Computed values

CaYBiS4 (space group P2/m, #10) by r2SCAN+rVV10 -> atomic volume 25.4 Å^3/atom
NbGe (space group Cmcm, #63) by DFT-r2SCAN -> atomic volume 16.7 Å^3/atom
Re3Ni (space group P63/mmc) by DFT-r2SCAN -> atomic volume 13.6 Å^3/atom
W7Mo (space group R-3m, #166) by DFT-PBEsol -> atomic volume 15.7 Å^3/atom